With HSE, we obtain for Ni₃AsP (P2₁/c) a calculated bandgap of 0.00 eV.